Calculated properties

When SnSiO4 (R-3m) is calculated with DFT-r2SCAN, the electron effective mass is 0.58 mₑ.
When CsRbCd2F6 (Fm-3m) (+1% uniaxial strain along [111]) is calculated with RPBE, the electron effective mass is 0.43 mₑ.
We ran WC on Ag2Mg2CS (P4mm) and found that its electron effective mass is 0.11 mₑ.
We ran DFT-PBE on a freestanding sheet of GeBiInTe4 (biaxial in-plane strain ε = -0.5%) and found that its electron effective mass is 0.24 mₑ.
We ran rev-vdW-DF2 on MgGeO2 (Pnma) and found that its electron effective mass is 0.59 mₑ.
We ran GLLB-SC on a freestanding sheet of InSe (biaxial in-plane strain ε = +3%) and found that its electron effective mass is 0.20 mₑ.
We ran revPBE on Ba2SrTi3O9 (P4mm) and found that its electron effective mass is 0.65 mₑ.
We ran DFT-PBE on wurtzite AlP and found that its electron effective mass is 0.33 mₑ.
When LaCuZr2O6 (P4/mmm) is calculated with DFT-PBE, the electron effective mass is 0.41 mₑ.
We ran DFT-PBEsol on HfZr3O8 (C222) and found that its electron effective mass is 0.61 mₑ.
When In3GaAl2P6 (P3m1) (sheared by +3.38% between the [11-20] and [0001] axes) is calculated with DFT (LDA), the electron effective mass is 0.12 mₑ.
When Ga3AlO6 (Cm) (+1% biaxial strain parallel to (100), zero out-of-plane strain) is calculated with DFT-PBE, the electron effective mass is 0.25 mₑ.
We ran DFT-PBEsol on YLuSe2F2 (R-3m) (+1.6% biaxial strain in the (0001) plane) and found that its electron effective mass is 0.53 mₑ.
When α-Sr3P2O8 (R-3m) (+2% axial strain along [11-20] at fixed cross-section) is calculated with DFT-PBEsol, the electron effective mass is 0.44 mₑ.
When WMo3S4Te4 (Pm) (-3% biaxial strain in the (001) plane) is calculated with MS2 (remark: doubtful), the electron effective mass is 0.52 mₑ.
We ran DFT-PBEsol on HfZrTi2O8 (Pmm2) (+4.5% shear strain between [001] and [010]) and found that its electron effective mass is 0.74 mₑ.
We ran DFT-PBE on ZnS (P3m1) and found that its electron effective mass is 0.18 mₑ. As measured, ZnS (phase not stated) has an electron mass of 0.28 m_e (at Γ).
When β-Si3N4 (under biaxial strain of -2% in the (0001) plane) is calculated with GFN1-xTB (tight binding), the electron effective mass is 1.42 mₑ. In experiments on Si3N4 (amorphous), the electron mass is 0.5 m_e (film, approximate value).
When SrMg2PAs (P4mm) is calculated with DFT-r2SCAN, the electron effective mass is 0.37 mₑ.
When BSbO4 (I41/amd) is calculated with DFT-r2SCAN, the electron effective mass is 0.30 mₑ.
When ZrGeO4 (Pmn21) (under biaxial strain of +3% in the (100) plane) is calculated with DFT-r2SCAN, the electron effective mass is 0.39 mₑ.
We ran DFT-PBEsol on Ca3SnNb2O9 (P-3m1) (remark: doubtful) and found that its electron effective mass is 0.62 mₑ.
We ran DFT-PBE on a freestanding sheet of Tl2AlGaSe2Te2 and found that its electron effective mass is 0.17 mₑ.
When Pb5Se3Te2 (C2/m) is calculated with DFT-PBEsol (remark: doubtful: it relaxed to a cell whose proportions differ from the given one's by over 8%), the electron effective mass is 0.12 mₑ.